Calculated properties

At the r²SCAN+rVV10 with dielectric-dependent hybrid r²SCAN band edges level, F-43m ZnS(110) on F-43m GaP(110) (remark: this method missed its lab check) shows an electron barrier from the substrate into the film of 0.34 eV.
According to r²SCAN+rVV10 with HSE06 band edges, the CuInS2(110)/AlP(110) heterojunction (remark: this method missed its lab check) has an electron barrier from the substrate into the film of -0.70 eV.
At the r²SCAN+rVV10 with HSE06 band edges level, the ZnSe(110)/CuGaSe2(110) heterojunction (remark: this method missed its lab check) shows an electron barrier from the substrate into the film of 0.27 eV.
At the r²SCAN+rVV10 level, F-43m CdS(110) on I-42d CuGaTe2(110) (remark: this method missed its lab check) shows an electron barrier from the substrate into the film of -0.78 eV.
At the r²SCAN+rVV10 level, the AlSb(110)/CuInTe2(110) heterojunction (remark: this method missed its lab check) shows an electron barrier from the substrate into the film of 0.74 eV.
At the r²SCAN+rVV10 with HSE06 band edges level, the GaAs(110)/CuInSe2(110) heterojunction (remark: this method missed its lab check) shows an electron barrier from the substrate into the film of 0.81 eV.
At the r²SCAN+rVV10 with HSE06 band edges level, the AlP(110)/cubic ZnS(110) heterojunction (remark: this method missed its lab check) shows an electron barrier from the substrate into the film of -0.41 eV.
At the HSE06 level, the cubic GaN(110)/BP(110) heterojunction (remark: this method missed its lab check) shows an electron barrier from the substrate into the film of -0.99 eV.
At the r²SCAN+rVV10 level, I-42d CuAlS2(110) on F-43m BeSe(110) (remark: this method missed its lab check) shows an electron barrier from the substrate into the film of -0.15 eV.
According to r²SCAN+rVV10 with HSE06 band edges, the cubic ZnS(110)/CuGaSe2(110) heterojunction (remark: this method missed its lab check) has an electron barrier from the substrate into the film of 0.78 eV.
According to HSE06, F-43m GaN(100) on F-43m SiC(100), fit 2 (remark: this method missed its lab check) has an electron barrier from the substrate into the film of 0.43 eV. In the lab, the interface of SiC with GaN shows a conduction band offset of 0.62 eV (in size, on 6H-SiC, type-II).
According to r²SCAN+rVV10, the InP(110)/CuGaTe2(110) heterojunction (remark: this method missed its lab check) has an electron barrier from the substrate into the film of -0.43 eV.
According to r²SCAN+rVV10 with dielectric-dependent hybrid r²SCAN band edges, the cubic CdSe(110)/CuInTe2(110) heterojunction (remark: this method missed its lab check) has an electron barrier from the substrate into the film of -0.36 eV.
According to r²SCAN+rVV10, I-42d CuInS2(110) on I-42d CuGaSe2(110) (remark: this method missed its lab check) has an electron barrier from the substrate into the film of -0.39 eV.
According to r²SCAN+rVV10, the CuGaTe2(110)/CuInSe2(110) heterojunction (remark: this method missed its lab check) has an electron barrier from the substrate into the film of 0.97 eV.
At the r²SCAN+rVV10 with dielectric-dependent hybrid r²SCAN band edges level, Pna21 ZnGeN2(100) on P63mc GaN(10-10) (remark: this method missed its lab check) shows an electron barrier from the substrate into the film of -0.01 eV.
According to r²SCAN+rVV10 with dielectric-dependent hybrid r²SCAN band edges, the GaAs(100)/ZnSe(100) heterojunction, coincidence cell 2 (remark: this method missed its lab check) has an electron barrier from the substrate into the film of -0.64 eV. In the lab, the interface of GaAs with ZnSe shows a conduction band offset of 150 meV (ZnSe's edge is the higher, film, MBE ZnSe on n-type GaAs; varies with growth conditions, tunable pump photoreflectance).
At the HSE06 level, F-43m CdSe(100) on F-43m GaSb(100), fit 2 (remark: this method missed its lab check) shows an electron barrier from the substrate into the film of -0.48 eV.
At the HSE06 level, the InSb(110)/CdTe(110) heterojunction (remark: this method missed its lab check) shows an electron barrier from the substrate into the film of -0.45 eV.
According to r²SCAN+rVV10 with dielectric-dependent hybrid r²SCAN band edges, F-43m CdSe(110) on F-43m InP(110) (remark: this method missed its lab check) has an electron barrier from the substrate into the film of -0.40 eV.
According to HSE06, I-42d CuAlSe2(110) on F-43m BeTe(110) (remark: this method missed its lab check) has an electron barrier from the substrate into the film of -0.63 eV.
According to r²SCAN+rVV10 with HSE06 band edges, R-3m TlBiTe2(10-14) on Pnma Ca2Si(100) has an electron barrier from the substrate into the film of -1.11 eV.
At the r²SCAN+rVV10 with dielectric-dependent hybrid r²SCAN band edges level, the BeTe(110)/Si(110) heterojunction (remark: this method missed its lab check) shows an electron barrier from the substrate into the film of 1.11 eV.
At the HSE06 level, the GaP(110)/BeTe(110) heterojunction (remark: this method missed its lab check) shows an electron barrier from the substrate into the film of -0.57 eV.
At the r²SCAN+rVV10 with HSE06 band edges level, the AlP(110)/ZnSe(110) heterojunction (remark: this method missed its lab check) shows an electron barrier from the substrate into the film of -0.27 eV.
According to r²SCAN+rVV10 with HSE06 band edges, the cubic ZnS(110)/BeSe(110) heterojunction (remark: this method missed its lab check) has an electron barrier from the substrate into the film of -0.47 eV.
According to r²SCAN+rVV10 with HSE06 band edges, F-43m GaSb(100) on F-43m InAs(100), fit 3 (remark: this method missed its lab check) has an electron barrier from the substrate into the film of 0.90 eV. As measured, the interface of GaSb with InAs has a conduction band offset of 0.92 eV (in size).
At the r²SCAN+rVV10 level, the ZnTe(100)/cubic CdSe(100) heterojunction, coincidence cell 3 (remark: this method missed its lab check) shows an electron barrier from the substrate into the film of 1.51 eV. In experiments on the interface of ZnTe with CdSe, the conduction band offset is 1.35 eV (ZnTe's edge is the higher, film).
At the r²SCAN+rVV10 with HSE06 band edges level, the GaAs(110)/cubic CdS(110) heterojunction (remark: this method missed its lab check) shows an electron barrier from the substrate into the film of 0.59 eV.
According to r²SCAN+rVV10 with HSE06 band edges, the GaAs(110)/BeTe(110) heterojunction (remark: this method missed its lab check) has an electron barrier from the substrate into the film of -0.73 eV.
At the r²SCAN+rVV10 level, F-43m CdS(110) on F-43m InAs(110) (remark: this method missed its lab check) shows an electron barrier from the substrate into the film of 0.36 eV.
According to HSE06, the AlAs(100)/GaAs(100) heterojunction, coincidence cell 2 (remark: this method missed its lab check) has an electron barrier from the substrate into the film of 0.10 eV. As measured, the interface of GaAs with AlAs has a conduction band offset of 0.29 eV (AlAs's edge is the higher, 300 K).